formula	system	functional	remark	result
a-GaZnO (Ga:Zn = 2:1)	Ga atom (neighbours O at 1.80, 1.90 and 1.95 Å; nearest metal Ga at 2.87 Å; 4.85 Å from the defect) with the most spin in its sphere at an O vacancy holding one H (charge 0; as H on metal; the missing O was bonded to 2 Ga and 1 Zn; nearest metals Zn at 1.6 Å, Ga at 1.9 Å, Ga at 2.2 Å, Zn at 3.3 Å and Zn at 3.6 Å)	LAK on r2SCAN geometries	a learned potential made the glass; this form is never the stable one in HSE06	atomic s spin population ρ_s in the PAW sphere 0.072 electrons; p component of the local spin magnetization in the PAW sphere 0.091 electrons; d component of the site-projected spin magnetisation (PAW sphere) 0.015 electrons
a-InGaZnO4 obtained at a quenching rate of 3 K ps⁻¹	Ga atom (neighbours O at 1.81, 1.83, 1.86 and 1.89 Å; nearest metal Zn at 2.68 Å; 3.72 Å from the defect) at an O vacancy (charge +1; the missing O was bonded to 2 Ga and 1 Zn; nearest metals Ga at 1.8 Å, Zn at 2.0 Å, Ga at 2.6 Å, Ga at 3.0 Å and Zn at 3.5 Å)	HSE06 on r2SCAN geometries	a learned potential made the glass; this form is never the stable one in HSE06	atomic s spin population ρ_s in the PAW sphere 0.003 electrons; p component of the local spin magnetization in the PAW sphere 0.002 electrons; d component of the site-projected spin magnetisation (PAW sphere) 0.001 electrons
a-InZnO (In:Zn = 1:3)	O atom (neighbours Zn at 2.01 Å (which has 4 O), Zn at 2.03 Å (4 O), In at 2.20 Å (5 O), In at 2.32 Å (6 O); 3.14 Å from the defect) at an O vacancy (charge +1; the missing O was bonded to 4 Zn; nearest metals Zn at 1.9 Å, Zn at 2.1 Å, Zn at 2.3 Å, Zn at 2.4 Å and Zn at 3.4 Å)	LAK on r2SCAN geometries	a learned potential made the glass; the structure isn't a minimum in HSE06; it may ionize in a larger cell; this form is never the stable one in HSE06	atomic s spin population ρ_s in the PAW sphere 0.004 electrons; p component of the local spin magnetization in the PAW sphere 0.033 electrons
amorphous In-Ga-Zn oxide (In:Ga:Zn = 1:3:2)	H atom (neighbours Zn at 1.65 Å (which has 3 O), In at 2.16 Å (4 O); nearest O at 2.81 and 2.87 Å) at an O vacancy holding one H (charge 0; as H on metal; the missing O was bonded to 1 In, 1 Ga and 1 Zn; nearest metals Zn at 1.9 Å, In at 2.2 Å, Ga at 2.9 Å, Zn at 3.3 Å and Zn at 3.7 Å)	r2SCAN	a learned potential made the glass; this form is never the stable one in HSE06	atomic s spin population ρ_s in the PAW sphere 0.025 electrons
a-GaZnO (Ga:Zn = 5:1)	Ga atom (neighbours O at 1.82, 1.83, 1.84 and 1.87 Å; nearest metal Ga at 3.08 Å; 4.81 Å from the defect) at an O vacancy (charge +1; the missing O was bonded to 2 Ga and 1 Zn; nearest metals Ga at 1.8 Å, Zn at 2.0 Å, Ga at 2.7 Å, Ga at 3.2 Å and Ga at 3.7 Å)	HSE06 on r2SCAN geometries	a learned potential made the glass; this form is never the stable one in HSE06	atomic s spin population ρ_s in the PAW sphere 0.003 electrons; p component of the local spin magnetization in the PAW sphere 0.002 electrons; d component of the site-projected spin magnetisation (PAW sphere) 0.001 electrons
amorphous Ga-Zn oxide (Ga:Zn = 1:2)	Zn atom (neighbours O at 1.95, 2.04, 2.06 and 2.08 Å; nearest metal Zn at 2.92 Å; 4.07 Å from the defect) at an O vacancy holding one H (charge 0; as H on metal; the missing O was bonded to 4 Zn; nearest metals Zn at 1.7 Å, Zn at 2.0 Å, Zn at 2.3 Å, Zn at 2.7 Å and Zn at 3.2 Å)	r2SCAN	a learned potential made the glass; it may ionize in a larger cell; this form is never the stable one in HSE06	atomic s spin population ρ_s in the PAW sphere 0.002 electrons; p component of the local spin magnetization in the PAW sphere 0.003 electrons; d component of the site-projected spin magnetisation (PAW sphere) 0.011 electrons
amorphous 1:1:4 indium-gallium-zinc oxide	Zn atom (neighbours O at 1.92, 1.96 and 1.98 Å; nearest metal Zn at 2.74 Å; 1.99 Å from the defect) with the most spin in its sphere at an O vacancy (charge +1; the missing O was bonded to 4 Zn; nearest metals Zn at 2.0 Å, Zn at 2.1 Å, Zn at 2.2 Å, Zn at 3.2 Å and Zn at 3.3 Å)	LAK on r2SCAN geometries	a learned potential made the glass; this form is never the stable one in HSE06	atomic s spin population ρ_s in the PAW sphere 0.053 electrons; p component of the local spin magnetization in the PAW sphere 0.057 electrons; d component of the site-projected spin magnetisation (PAW sphere) 0.002 electrons
amorphous In-Ga oxide (In:Ga = 2:1)	Ga atom (neighbours O at 1.84, 1.85, 1.90 and 2.00 Å; nearest metal In at 3.03 Å; 1.97 Å from the defect) at an O vacancy (charge +1; the missing O was bonded to 1 In and 2 Ga; nearest metals Ga at 2.0 Å, In at 2.1 Å, Ga at 2.6 Å, Ga at 2.9 Å and In at 3.6 Å)	HSE06 on r2SCAN geometries	a learned potential made the glass; the structure isn't a minimum in HSE06; it may ionize in a larger cell; this form is never the stable one in HSE06	atomic s spin population ρ_s in the PAW sphere 0.029 electrons; p component of the local spin magnetization in the PAW sphere 0.025 electrons; d component of the site-projected spin magnetisation (PAW sphere) 0.011 electrons
amorphous 2:3:1 indium-gallium-zinc oxide	O atom (neighbours Ga at 1.93 Å (which has 3 O), Zn at 1.97 Å (4 O), Ga at 2.05 Å (5 O), In at 2.25 Å (5 O); 2.41 Å from the defect) at an O vacancy holding one H (charge 0; as H on metal; the missing O was bonded to 1 In and 2 Ga; nearest metals Ga at 1.8 Å, Ga at 1.9 Å, In at 2.2 Å, Ga at 3.5 Å and Ga at 3.8 Å)	LAK on r2SCAN geometries	a learned potential made the glass; this form is never the stable one in HSE06	atomic s spin population ρ_s in the PAW sphere 0.005 electrons; p component of the local spin magnetization in the PAW sphere 0.039 electrons
amorphous 3:1:1 indium-gallium-zinc oxide	In atom (neighbours O at 2.06, 2.08, 2.16, 2.18 and 2.25 Å; nearest metal In at 3.09 Å; 2.36 Å from the defect) at an O vacancy (charge +1; the missing O was bonded to 2 In, 1 Ga and 1 Zn; nearest metals Ga at 1.9 Å, In at 2.4 Å, In at 2.5 Å, Zn at 2.5 Å and In at 3.6 Å)	LAK on r2SCAN geometries	a learned potential made the glass; it may ionize in a larger cell; this form is never the stable one in HSE06	atomic s spin population ρ_s in the PAW sphere 0.008 electrons; p component of the local spin magnetization in the PAW sphere 0.004 electrons; d component of the site-projected spin magnetisation (PAW sphere) 0.004 electrons
a-InZnO (In:Zn = 1:2)	O atom (neighbours Zn at 2.00 Å (which has 4 O), Zn at 2.06 Å (5 O), In at 2.13 Å (5 O), In at 2.19 Å (6 O); H at 2.25 Å; 2.24 Å from the defect) at interstitial H (charge 0; as H on metal; nearest metals Zn at 1.8 Å, Zn at 1.8 Å, Zn at 1.9 Å, Zn at 2.8 Å and In at 3.2 Å)	LAK on r2SCAN geometries	a learned potential made the glass; this form is never the stable one in HSE06	atomic s spin population ρ_s in the PAW sphere 0.005 electrons; p component of the local spin magnetization in the PAW sphere 0.094 electrons
a-GaZnO (Ga:Zn = 1:1)	O atom (neighbours Ga at 1.86 Å (which has 4 O), Ga at 1.86 Å (3 O), Zn at 2.00 Å (4 O); 2.9 Å from the defect) at an O vacancy (charge +1; the missing O was bonded to 2 Ga and 1 Zn; nearest metals Ga at 1.7 Å, Ga at 1.9 Å, Zn at 2.6 Å, Zn at 2.8 Å and Ga at 3.3 Å)	r2SCAN	a learned potential made the glass; it may ionize in a larger cell; this form is never the stable one in HSE06	atomic s spin population ρ_s in the PAW sphere 0.009 electrons; p component of the local spin magnetization in the PAW sphere 0.070 electrons
a-InGaO (In:Ga = 1:1)	Ga atom (neighbours O at 1.83, 1.83, 1.84, 1.96 and 2.25 Å; nearest metal In at 2.95 Å; 3.95 Å from the defect) at interstitial H (charge 0; as H on metal; nearest metals In at 1.9 Å, Ga at 2.3 Å, In at 2.5 Å, Ga at 2.9 Å and In at 3.1 Å)	r2SCAN	a learned potential made the glass; the structure isn't a minimum in HSE06; this form is never the stable one in HSE06	atomic s spin population ρ_s in the PAW sphere -0.002 electrons; p component of the local spin magnetization in the PAW sphere 0.001 electrons; d component of the site-projected spin magnetisation (PAW sphere) 0.003 electrons
amorphous In-Ga oxide (In:Ga = 1:5)	Ga atom (neighbours O at 1.81, 1.86, 1.87 and 1.89 Å; nearest metal Ga at 2.89 Å; 4.01 Å from the defect) at an O vacancy (charge +1; the missing O was bonded to 3 Ga; nearest metals Ga at 1.2 Å, Ga at 1.8 Å, Ga at 3.3 Å, Ga at 3.6 Å and Ga at 3.6 Å)	LAK on r2SCAN geometries	a learned potential made the glass; this form is never the stable one in HSE06	atomic s spin population ρ_s in the PAW sphere 0.020 electrons; p component of the local spin magnetization in the PAW sphere 0.018 electrons; d component of the site-projected spin magnetisation (PAW sphere) 0.001 electrons
amorphous 2:1:2 indium-gallium-zinc oxide	In atom (neighbours O at 2.14, 2.15, 2.17, 2.24 and 2.27 Å; nearest metal Zn at 3.13 Å; 4.27 Å from the defect) at interstitial H (charge 0; as H on metal; nearest metals Zn at 1.7 Å, Ga at 3.0 Å, Zn at 3.4 Å, In at 3.4 Å and In at 3.5 Å)	HSE06 on r2SCAN geometries	a learned potential made the glass; the structure isn't a minimum in HSE06; this form is never the stable one in HSE06	atomic s spin population ρ_s in the PAW sphere -0.001 electrons; p component of the local spin magnetization in the PAW sphere 0.000 electrons; d component of the site-projected spin magnetisation (PAW sphere) 0.001 electrons
amorphous In-Ga-Zn oxide (In:Ga:Zn = 5:1:6)	In atom (neighbours O at 2.07, 2.14, 2.19, 2.21, 2.22 and 2.42 Å; nearest metal Zn at 2.93 Å; 5.64 Å from the defect) at an O vacancy (charge +1; the missing O was bonded to 2 In and 2 Zn; nearest metals In at 2.0 Å, Zn at 2.1 Å, In at 2.2 Å, Zn at 2.6 Å and Ga at 3.6 Å)	HSE06 on r2SCAN geometries	a learned potential made the glass; this form is never the stable one in HSE06	atomic s spin population ρ_s in the PAW sphere 0.001 electrons; p component of the local spin magnetization in the PAW sphere 0.001 electrons; d component of the site-projected spin magnetisation (PAW sphere) 0.001 electrons
amorphous Ga2O3	Ga atom (neighbours O at 1.93, 1.97 and 1.98 Å; nearest metal Ga at 2.84 Å; 1.6 Å from the defect) with the most spin in its sphere at an O vacancy (charge +1; the missing O was bonded to 3 Ga; nearest metals Ga at 1.6 Å, Ga at 2.8 Å, Ga at 2.9 Å, Ga at 3.2 Å and Ga at 3.3 Å)	LAK on r2SCAN geometries	a learned potential made the glass; this form is never the stable one in HSE06	atomic s spin population ρ_s in the PAW sphere 0.267 electrons; p component of the local spin magnetization in the PAW sphere 0.106 electrons; d component of the site-projected spin magnetisation (PAW sphere) -0.003 electrons
amorphous 1:1:2 indium-gallium-zinc oxide	Zn atom (neighbours O at 1.92, 1.94, 2.11, 2.14 and 2.26 Å; nearest metal Zn at 2.77 Å; 3.85 Å from the defect) at interstitial H (charge 0; as H on metal; nearest metals Zn at 1.7 Å, Zn at 1.7 Å, Ga at 2.7 Å, Zn at 3.1 Å and In at 3.2 Å)	r2SCAN	a learned potential made the glass; the structure isn't a minimum in HSE06; this form is never the stable one in HSE06	atomic s spin population ρ_s in the PAW sphere -0.002 electrons; p component of the local spin magnetization in the PAW sphere 0.000 electrons; d component of the site-projected spin magnetisation (PAW sphere) 0.009 electrons
a-GaZnO (Ga:Zn = 1:5)	Zn atom (neighbours O at 1.99, 2.04, 2.09, 2.11 and 2.15 Å; nearest metal Zn at 3.01 Å; 3.95 Å from the defect) at interstitial H (charge 0; as H on metal; nearest metals Zn at 1.8 Å, Zn at 1.8 Å, Zn at 2.6 Å, Zn at 2.7 Å and Zn at 3.1 Å)	HSE06 on r2SCAN geometries	a learned potential made the glass; the structure isn't a minimum in HSE06; this form is never the stable one in HSE06	atomic s spin population ρ_s in the PAW sphere -0.002 electrons; p component of the local spin magnetization in the PAW sphere -0.001 electrons; d component of the site-projected spin magnetisation (PAW sphere) 0.006 electrons
a-InZnO (In:Zn = 1:1)	In atom (neighbours O at 2.10, 2.15, 2.15, 2.16, 2.28 and 2.31 Å; nearest metal Zn at 2.99 Å; 3.07 Å from the defect) at interstitial H (charge 0; as H on metal; nearest metals Zn at 1.7 Å, Zn at 1.8 Å, In at 3.0 Å, In at 3.1 Å and Zn at 3.2 Å)	LAK on r2SCAN geometries	a learned potential made the glass; the structure isn't a minimum in HSE06; this form is never the stable one in HSE06	atomic s spin population ρ_s in the PAW sphere -0.002 electrons; p component of the local spin magnetization in the PAW sphere -0.002 electrons; d component of the site-projected spin magnetisation (PAW sphere) 0.000 electrons
amorphous 1:2:1 indium-gallium-zinc oxide	In atom (neighbours O at 2.08, 2.11, 2.12, 2.16 and 2.17 Å; nearest metal Ga at 3.16 Å; 4.88 Å from the defect) at an O vacancy holding one H (charge 0; as H on metal; the missing O was bonded to 1 In and 2 Zn; nearest metals Zn at 1.8 Å, Zn at 1.8 Å, In at 2.6 Å, Ga at 3.3 Å and Ga at 3.7 Å)	HSE06 on r2SCAN geometries	a learned potential made the glass; this form is never the stable one in HSE06	atomic s spin population ρ_s in the PAW sphere 0.002 electrons; p component of the local spin magnetization in the PAW sphere 0.002 electrons; d component of the site-projected spin magnetisation (PAW sphere) 0.001 electrons
amorphous 3:1:2 indium-gallium-zinc oxide	In atom (neighbours O at 2.10, 2.11, 2.12 and 2.19 Å; nearest metal In at 2.94 Å; 2.21 Å from the defect) at an O vacancy holding one H (charge 0; as H on metal; the missing O was bonded to 3 In and 1 Ga; nearest metals In at 2.0 Å, Ga at 2.1 Å, In at 2.2 Å, In at 2.3 Å and Zn at 3.2 Å)	HSE06 on r2SCAN geometries	a learned potential made the glass; it may ionize in a larger cell; this form is never the stable one in HSE06	atomic s spin population ρ_s in the PAW sphere 0.073 electrons; p component of the local spin magnetization in the PAW sphere 0.055 electrons; d component of the site-projected spin magnetisation (PAW sphere) 0.014 electrons
amorphous In-Ga-Zn oxide (In:Ga:Zn = 2:1:3)	In atom (neighbours O at 2.06, 2.06, 2.08, 2.17 and 2.29 Å; nearest metal Zn at 3.28 Å; 4.36 Å from the defect) at an O vacancy (charge +1; the missing O was bonded to 2 In and 2 Zn; nearest metals Zn at 2.0 Å, In at 2.0 Å, In at 2.4 Å, Zn at 2.8 Å and In at 3.4 Å)	LAK on r2SCAN geometries	a learned potential made the glass; it may ionize in a larger cell; this form is never the stable one in HSE06	atomic s spin population ρ_s in the PAW sphere 0.002 electrons; p component of the local spin magnetization in the PAW sphere -0.001 electrons; d component of the site-projected spin magnetisation (PAW sphere) 0.000 electrons
amorphous In-Zn oxide (In:Zn = 1:5)	In atom (neighbours O at 2.09, 2.10, 2.11, 2.17 and 2.21 Å; nearest metal Zn at 2.93 Å; 4.61 Å from the defect) at interstitial H (charge 0; as H on metal; nearest metals Zn at 1.7 Å, Zn at 1.8 Å, Zn at 2.9 Å, Zn at 3.2 Å and Zn at 3.2 Å)	HSE06 on r2SCAN geometries	a learned potential made the glass; this form is never the stable one in HSE06	atomic s spin population ρ_s in the PAW sphere -0.002 electrons; p component of the local spin magnetization in the PAW sphere 0.001 electrons; d component of the site-projected spin magnetisation (PAW sphere) 0.002 electrons